Calculations on Zr on Ti's site in TiSi2 (space group Fddd) (with a the shortest axis and c the longest) with RPBE (remark: not checked against measurements) yield a relative formation energy of Zr (most stable site = 0) under extreme Ti-rich conditions, at which a native defect forms at no energy cost of 0.00 eV, a relative formation energy of Zr (most stable site = 0) under extreme Si-rich conditions, at which a native defect forms at no energy cost of 0.00 eV and a defect formation energy relative to the lowest-energy Zr site, with chemical potentials halfway between their extremes of 0.00 eV. With RPBE, we obtain for off-center Zr on Co's site in CoSi2 (space group Fm-3m) (remark: not checked against measurements) a relative formation energy of Zr (most stable site = 0) under extreme Co-rich conditions, at which a native defect forms at no energy cost of 1.78 eV, a relative formation energy of Zr (most stable site = 0) under extreme Si-rich conditions, at which a native defect forms at no energy cost of 0.64 eV and a defect formation energy relative to the lowest-energy Zr site, with chemical potentials halfway between their extremes of 1.10 eV. With GGA-PBEsol, we obtain for substitutional Zr (Zr_Cu) in the off-centre configuration in CuAl₂ (space group I4/mcm, tetragonal) (remark: not checked against measurements; a host atom left its site as it relaxed; may depend on the cell's size) a relative formation energy of Zr (most stable site = 0) under extreme Cu-rich conditions, at which a native defect forms at no energy cost of 2.79 eV, a relative formation energy of Zr (most stable site = 0) under extreme Al-rich conditions, at which a native defect forms at no energy cost of 1.45 eV and a defect formation energy relative to the lowest-energy Zr site, with chemical potentials halfway between their extremes of 2.12 eV. Calculations on a Zr atom occupying a Si lattice site (Zr_Si) in NiSi (space group Pnma, orthorhombic) with GGA-PBEsol (remark: not checked against measurements) yield a relative formation energy of Zr (most stable site = 0) under extreme Ni-rich conditions, at which a native defect forms at no energy cost of 0.00 eV, a relative formation energy of Zr (most stable site = 0) under extreme Si-rich conditions, at which a native defect forms at no energy cost of 1.42 eV and a defect formation energy relative to the lowest-energy Zr site, with chemical potentials halfway between their extremes of 0.00 eV. Calculations on a Zr atom occupying an Al lattice site (Zr_Al) in NiAl (space group Pm-3m, cubic) with GGA-PBEsol (remark: not checked against measurements) yield a relative formation energy of Zr (most stable site = 0) under extreme Ni-rich conditions, at which a native defect forms at no energy cost of 0.00 eV, a relative formation energy of Zr (most stable site = 0) under extreme Al-rich conditions, at which a native defect forms at no energy cost of 0.00 eV and a defect formation energy relative to the lowest-energy Zr site, with chemical potentials halfway between their extremes of 0.00 eV.